Crystal & Symmetry & System & Theory & Remark & Result \\
\hline
B2 TiRh & Pm-3m, #221 & - & revPBE & doubtful & average vF 3.094 10⁵ m/s \\
Co1 O1 Pt1 Se1 & R3m, #160 & under uniaxial strain of +0.75% in the [1-100] direction & PBE & - & average vF 3.148 10⁵ m/s; E_strain 0.221 meV atom⁻¹; uniaxial tensile stress (negative in compression) 0.822 GPa \\
Co2NBr & P-4m2 & on the lattice of Co2NCl & PBEsol & - & average vF 2.265 10⁵ m/s; C11 292.1 GPa; C12 97.89 GPa; C13 158.7 GPa; C33 331.6 GPa; C44 -4.41 GPa \\
Au1 Sn2 & Fm-3m, #225 & - & PW91 & doubtful & average vF 9.243 10⁵ m/s \\
hcp Sc & P63/mmc & - & PBE & doubtful & average vF 2.252 10⁵ m/s \\
Heusler MnCo2Sb & - & - & r2SCAN & - & average vF 8.236 10⁵ m/s; VRH shear modulus G 88.74 GPa; Young's modulus E in the Hill approximation 228.9 GPa; C11 263.9 GPa; C12 140.6 GPa; C44 113.3 GPa \\
Fe2 Ni1 Pd1 & P4/mmm, #123 & -1.5% isotropic strain within the (001) plane & vdW-DF-C09 & doubtful & average vF 4.783 10⁵ m/s \\
Ir1 Ni1 Si1 & F-43m, #216 & - & LDA & - & average vF 3.819 10⁵ m/s \\